Compound; Symmetry; Case; Functional; Remark; Conduction band minimum below the vacuum level [eV]
lithium aluminum diselenide (LiAlSe2); I-42d, #122; (110) slab, film thickness 8.3 Å; HSE06 hybrid DFT; -; 2.9
RbBeF3; P2_12_12_1, #19; (001) slab, film thickness 12.5 Å; DFT-LDA; -; 1.1
CsAg3Se2; C2/m, #12; (100) slab, film thickness 15.2 Å; sX-LDA; -; 3.6
HfSn2S6; C2/m, #12; atomically thin sheet, 1 monolayer; r2SCAN meta-GGA; -; 5.5
ordered InSe0.5S0.5; -; neutral vacant indium site (next to 1 In, 2 S and 1 Se) in a sheet, supercell of 32 atoms; HSE06 hybrid DFT; doubtful; 6.4
KYO2; P6_3/mmc, #194; (11-20) slab, film thickness 3.4 Å; r2SCAN meta-GGA; -; 1.1
Mg2AgGaSe4; I-42m, #121; (100) slab, film thickness 14.9 Å; HISS; -; 4.6
Hg2SiTe4; I-42m, #121; (101) slab, film thickness 16.7 Å; r2SCAN meta-GGA; -; 4.2
cadmium diarsenide (CdAs2); P4_12_12, #92; (001) slab, film thickness 5.1 Å; HISS; -; 3.1
Mn2ZnO6; P-31m, #162; (11-20) slab, film thickness 9.6 Å; r2SCAN meta-GGA; -; 6.9
Y2PtSi; Amm2, #38; (010) slab, film thickness 4.0 Å; HSE12+SOC; doubtful: this k-mesh is coarse for a metal; 1.8
LaCoC; P2_1/c, #14; (010) slab, film thickness 6.2 Å; HSE06 hybrid DFT; -; 2.2